Computed values

Q: What does r²SCAN give for a (01-12) slab of trigonal MnIr4Ga [P-3m1]?
A: The work function is 4.98 eV.

Task: estimate the r²SCAN result for a (10-10) slab of trigonal MgOs2O6 [P321].
Answer: work function 5.47 eV

Task: estimate the r²SCAN result for a (01-14) slab of trigonal Sc3Ru4Zn5 [P-3m1].
Answer: work function 4.09 eV

Q: What does r²SCAN give for a (11-20) slab of rhombohedral V2Fe4BeSi [R-3m] (spin-unpolarized)?
A: The work function is 4.78 eV.

Q: What does r²SCAN+rVV10 give for the (20-1) surface of Tc2SBr2Cl4 [C2/m]?
A: The work function is 6.48 eV.

Task: estimate the r²SCAN result for a (01-12) slab of rhombohedral Fe7Al [R-3m].
Answer: work function 4.71 eV

Q: What does r²SCAN give for the (212) surface of SnGe [P21/m]?
A: The work function is 4.52 eV.

Task: estimate the r²SCAN result for the (210) surface of HfMnGe [Pnma].
Answer: work function 4.38 eV

Q: What does GGA-PBEsol give for a (10-11) slab of rhombohedral ScHf2Ni9 [R-3m] (spin-unpolarized)?
A: The work function is 4.01 eV.

Q: What does r²SCAN+rVV10 give for a (10-11) slab of trigonal ScVTe2 [P-3m1]?
A: The work function is 3.93 eV.

Q: What does r²SCAN give for a (111) slab of tetragonal FePd2Au [P4/mmm]?
A: The work function is 4.93 eV.

Q: What does r²SCAN give for a (20-25) slab of rhombohedral Y2Co3Ru [R-3m]?
A: The work function is 3.20 eV.

Q: What does GGA-PBEsol give for a (010) slab of orthorhombic Mo4CH2 [Pbam]?
A: The work function is 4.20 eV.

Task: estimate the r²SCAN result for the (10-10) surface of Co3Ni [P63/mmc].
Answer: work function 4.76 eV

Task: estimate the r²SCAN result for the (111) surface of Ti3Co20B6 [Fm-3m].
Answer: work function 4.59 eV

Task: estimate the r²SCAN result for a (114) slab of monoclinic Zr4PtSi4 [C2/m].
Answer: work function 4.34 eV

Task: estimate the r²SCAN result for a (101) slab of tetragonal NiPd2Ag [P4/mmm].
Answer: work function 4.63 eV

Q: What does r²SCAN+rVV10 give for the (10-17) surface of Sb2As2Se3 [R-3m]?
A: The work function is 4.49 eV.

Task: estimate the r²SCAN result for a (21-30) slab of hexagonal Mn3Al [P6_3/mmc].
Answer: work function 3.93 eV

Q: What does GGA-PBEsol give for a (100) slab of cubic NiRh4In3 [Im-3m]?
A: The work function is 4.23 eV.

Q: What does r²SCAN give for a (101) slab of tetragonal Fe2CuBe2Al [P4/mmm]?
A: The work function is 4.20 eV.

Q: What does r²SCAN+D4 give for a (0001) slab of hexagonal TiHg2 [P6/mmm]?
A: The work function is 4.15 eV.

Task: estimate the r²SCAN result for a (132) slab of orthorhombic NbCr2C2 [Cmcm].
Answer: work function 3.86 eV

Q: What does r²SCAN give for a (100) slab of tetragonal Co4NiGa5 [P4/m]?
A: The work function is 4.46 eV.